DFT results

Ta₂CP in P6₃/mmc, No. 194, spin-orbit: if heavy | the bands' velocities (r²SCAN, with PBEsol's spin-orbit correction) | plasma energy in r2SCAN, with any correction for spin-orbit coupling: 5.45 eV
HgSn₄ in P6/mmm, No. 191, (20-21) surface | r2SCAN (remark: perhaps lowered by a distortion) | surface energy: 0.35 J/m²
Tl₂TiO₃ in Pnma, No. 62, temperature: 300 | r²SCAN+U | lattice thermal conductivity in its best direction at 300 K by the Boltzmann equation in r2SCAN+U: 1.83 W/(m K) | mean lattice thermal conductivity with one isotope of each element at 300 K by the Boltzmann equation in r2SCAN+U: 1.01 W/(m K) | share of the heat-carrying phonons' scattering that is by four-phonon collisions at 300 K by the Boltzmann equation in r2SCAN+U: 17.3 % | free path beyond which half of the heat is carried at 300 K by the Boltzmann equation in r2SCAN+U: 2.6 nm | lattice thermal conductivity along a at 300 K by the Boltzmann equation in r2SCAN+U: 0.56 W/(m K) | lattice thermal conductivity along b at 300 K by the Boltzmann equation in r2SCAN+U: 1.83 W/(m K)
Cd₂SnSiAs₄ in I-4, No. 82 | r²SCAN+rVV10 | shear modulus: 29 GPa | Young's modulus: 76 GPa
m-TaS₃ | r²SCAN, from the optical spectrum | plasma energy of the free electrons: 2.00 eV
CuAuGaAlTe4 in I-4, temperature: 900, bands: hse06, carriers: holes, doping: 19 | phonons at Γ and the response to a field (r²SCAN) | static permittivity, as AMSET was given it: 13.7 | polar phonon's effective energy: 19 meV
high-temperature LaBO₃ | r2SCAN | shear modulus: 45 GPa | Young's modulus: 119 GPa
VMo3N4 in P63mc, (21-30) surface | r2SCAN | surface energy: 2.39 J/m²
Sc2Mo3O12 in R-3c | r2SCAN | magnetic moment: 0.00 μB per atom
Li₂AuAlSb₂ in I-42d, No. 122 | HSE06 | calculated band gap: 1.00 eV
MoB₄ in P6₃/mmc, No. 194 | r2SCAN | formation energy: -0.26 eV per atom
NdBiHf₂O₇ in Cc, No. 9 | r2SCAN | density: 8.71 g/cm³ | energy above competing phases: 1 meV/atom
CuBe₂BS₄ in Pnma, No. 62, (100) surface | r²SCAN+rVV10 | surface energy: 0.65 J/m²
ScWC2 in P63/mmc, (10-12) surface, another cut | r2SCAN | work function: 4.14 eV
MoGe in Pnma, No. 62 | r2SCAN | bulk modulus: 185 GPa
MgMoO₄ in C2/m, No. 12 | r2SCAN | formation energy: -2.46 eV per atom; vs expt.: MgMoO4 (monoclinic, C2/m): formation enthalpy -1400.4 kJ/mol (298 K)